DFT results

Within rev-vdW-DF2//r2SCAN+rVV10, the reaction H(surface) + 1/2 F2(g) → F(surface) + 1/2 H2(g) on 4H-SiC(0001), with one H on each top Si atom, after replacing 12.2 H per nm² by F (periodic surface cell, 0.98 nm² in area) (remark: r2SCAN+rVV10 missed its lab check on metals; a rebuilt layer, which a real surface needn't reach; on the hexagonally stacked one of this polytype's two terraces) is found to have an average ΔE of reaction over the coverage range from zero to the present coverage of -3.95 eV. Within DD-PBE0 on HSE06 geometries, a substitutional As impurity at the N site in β-trisilicon tetranitride (P6_3/m) (charge +1, spin 1/2, on the N site with 3 Si at a mean 1.73 Å, about C3h symmetry, nucleus: N with 3 Si at 1.71 to 1.74 Å, 3.01 Å from the atom with the most spin, mean of 6 alike) (remark: this charge is never the stable one) is found to have a ¹⁴N Fermi contact hyperfine constant of 2.17 MHz, a ¹⁴N dipolar HFCC A_dip (A∥ = A_iso + 2A_dip) of 0.76 MHz, a ¹⁴N quadrupole coupling constant e²qQ/h of -2.19 MHz and a local spin population from Voronoi analysis of 0.013 electrons. polar Pca2₁ Hf0.5Zr0.5O2 containing La on 6.25% of cation sites together with compensating O-site vacancies on 1.56% of O sites ((001) thin film, in-plane biaxial strain -3%, one Hf15Zr15La2O63 quasirandom supercell, homogeneous ferroelectric switching along the Pbcm path in which O²⁻ penetrates the cation planes) was studied in HSE06 on r2SCAN+rVV10 geometries (remark: not checked against measurements), where its energy barrier to polarisation reversal, ΔE_b equals 125.5 meV per formula unit. interstitial H near the interface of SiO2 on Si0.75Ge0.25(001) strained to Si (8.3 Å into the Si0.75Ge0.25 from interface 1, bonded to 1 Ge + 1 Si at charge +1, bonded to 1 Si at charge -1) was studied in HISS (remark: one site in one model; shallow levels aren't counted), where its stable charge state at the VBM of Si0.75Ge0.25 equals 1 e and its favored charge state under n-type-limit conditions, E_F = E_C of Si0.75Ge0.25 equals -1 e. (La, Al) co-substituted perovskite SrTiO3 (1 La on Sr sites and 1 Al on Ti sites per 4 formula units) ((001) thin film with 0% in-plane biaxial strain, most stable arrangement tested, P1 phase, a ≤ b in pseudocubic notation) was studied in r2SCAN+rVV10 (remark: this method missed its lab check; for one orientation of the dopants; the cell is polar, so this may be a frozen ferroelectric's response; r2SCAN+rVV10 missed a lab check of how strain shifts anatase's soft mode; omits the quantum motion that keeps real SrTiO3 non-polar), where its polar soft-mode frequency ω_SM along a equals 90 cm⁻¹, its wavenumber of the soft transverse optical phonon polarised along b equals 31 cm⁻¹, its soft phonon frequency for polarization along c equals 168 cm⁻¹, its soft-mode fraction of the ionic dielectric constant along a equals 0.23, its soft-mode share of the b-axis lattice permittivity equals 0.29 and its Δε_soft/ε_ion along c equals 0.44. The reaction Sn* + F* + Sn(acac)2(g) → Sn(acac)* + SnF(acac)(g) at a top Sn atom (originally bonded to 6 F) on SnF4(001) (1.65 nm² cell) was studied in rev-vdW-DF2//r2SCAN+rVV10 (remark: not checked against measurements), where its ligand-uptake reaction energy equals -0.80 eV. A Cl atom (bonded to 3 Mo of the surface) of the adsorbed product of the step MoCl5 → MoCl4* + Cl* on bare (110)-oriented molybdenum surface (coverage = 0.89/nm2) was studied in r2SCAN ΔSCF on r2SCAN+rVV10 geometries (remark: its lab check passed, but had no case like this; the product may have lower forms), where its binding energy E_b of the chlorine 2p3/2 level with respect to the Fermi energy after calibration to one experimental line equals 199.33 eV. a Si dangling bond back-bonded to three C atoms near the interface of SiO2 on the polar faces of 4H-SiC (model 2) (0.7 Å into the 4H-SiC from interface 1, the Si face, (0001), of 4H-SiC against SiO2, total charge 0, reaction: Si• + H2 → Si-H + H) was studied in r2SCAN (remark: one path at one site in one model; the end is hardly a minimum; the same calculation in HSE06 missed its lab check), where its reverse energy barrier equals 0.01 eV and its reaction energy equals 0.56 eV. An O atom (bonded to 2 Ga and 1 Zn at 1.83 to 1.89 Å) in InGaZnO4 in a low-density amorphous state at 5.24 g/cm³ (undefected host, quenched structure no. 6) was studied in r2SCAN (remark: such values missed their lab check; a learned potential made the glass), where its electric quadrupole coupling constant C_Q of the O-17 nucleus equals 5.72 MHz and its quadrupole asymmetry parameter η equals 0.13. Within binary-encounter-Bethe (BEB) theory on Hartree-Fock orbitals with an ωB97M-V threshold, gaseous MgHEt (name: ethylhydridomagnesium) (remark: not checked against measurements) is found to have a maximum total electron-impact ionization cross section of 9.55 Å² and an electron impact energy at maximum σ_ion of 62 eV. Within HSE06, YAg2 (I4/mmm) (r2SCAN structure) is found to have an a-axis ρ₀λ figure of merit in the constant-mean-free-path approximation of 16.5 ×10⁻¹⁶ Ω m², a ρ₀λ product along c (constant mean free path approximation) of 17.9 ×10⁻¹⁶ Ω m² and a ratio λ/⟨σ⟩ of mean free path to direction-averaged conductivity (constant λ) of 16.9 ×10⁻¹⁶ Ω m². N on O's site in amorphous In-Ga oxide (In:Ga = 1:1) (mean over sites) was studied in HSE06 (remark: a learned potential made the glass; not checked against measurements, and a related check on crystals missed), where its (1+/1-) defect level above the top of the valence band equals 1.92 eV. Within rev-vdW-DF2, Ti(cyclo[CCHCHCHCHCH])(C6H6) adsorbed on Al-terminated γ-TiAl(110) (remark: this method missed its lab check) is found to have a formation energy, ΔE_form, using solid Ti, CH4 gas and H2 gas as references of 11.33 eV. Within ωB97M(2)//PBE0-D3(BJ), the gas-phase reaction CdMe2 + HF → CdMeF + CH4 (remark: not checked against measurements) is found to have an enthalpy of reaction at 298 K of -84.9 kJ mol⁻¹. A substitutional F impurity at the O site in m-hafnium dioxide (substitutional on Wyckoff letter e (multiplicity 4), CN(Hf) = 3, CN(O) = 1, overall mean neighbour distance 2.19 Å) was studied in HSE06 (remark: a charge may not be stable; this method missed its lab check), where its minimum stable charge state equals -1 e. a cluster of 3 Mo atoms on the clean rutile TiO2(110) surface (most stable three-dimensional or standing geometry) was studied in r2SCAN+rVV10 (remark: depends on the slab's thickness), where its shortest Mo-Mo internuclear distance in the cluster equals 2.22 angstrom, its nearest-neighbor distance to a surface O atom equals 2.10 angstrom, its cluster charge by Bader (QTAIM) partitioning equals 1.52 e, its sum of the Hirshfeld spin moments of the cluster atoms equals 0.4 μB and its adhesion energy from a single-point free-cluster reference at the supported geometry (positive if bound) equals 6.08 eV.